First-principles data

1. the reaction C2H2* → 2 CH* on Al/Cu-terminated θ-CuAl2(101): rev-vdW-DF2 (remark: the saddle has no imaginary mode on a rigid slab) C–C distance at the transition state (breaking bond) 2.29 angstrom, total net Bader charge of the adsorbed species in the TS geometry -2.68 e, ZPE correction to Ea,fwd -0.11 eV
2. the reaction cyclo[CCCHCHCHCH]* → CCHCHCHCHC* on Si-terminated Mo5Si3(110): rev-vdW-DF2 C–C distance at the transition state (breaking bond) 2.14 angstrom, abs(ν_imag) at the TS, rigid slab 267 cm^-1, total net Bader charge of the adsorbed species in the TS geometry -1.88 e, ZPE correction to Ea,fwd -0.15 eV
3. breakdown of CHCCH already adsorbed on iridium (100) into CHC* and CH*: rev-vdW-DF2 C–C distance at the transition state (breaking bond) 1.75 angstrom, abs(ν_imag) at the TS, rigid slab 519 cm^-1, total net Bader charge of the adsorbed species in the TS geometry -0.61 e, ZPE correction to Ea,fwd -0.07 eV
4. breakdown of CHCCHCO already adsorbed on rhodium (100) into CHCCH* and CO*: rev-vdW-DF2 C–C distance at the transition state (breaking bond) 1.88 angstrom, abs(ν_imag) at the TS, rigid slab 421 cm^-1, total net Bader charge of the adsorbed species in the TS geometry -0.68 e, ZPE correction to Ea,fwd -0.07 eV
5. reaction CHCHCHCC* → CHCHCH* + C2* on Ni-terminated δ-Ni2Si(100) (axes b < a < c) precovered with 19.1 Si per nm², periodic surface cell of 1.05 square nanometres: rev-vdW-DF2 (remark: the surface itself rearranges; the layer rearranges into a lower form than its reference) C–C distance at the transition state (breaking bond) 2.19 angstrom, abs(ν_imag) at the TS, rigid slab 339 cm^-1, total net Bader charge of the adsorbed species in the TS geometry -3.88 e, ZPE correction to Ea,fwd -0.07 eV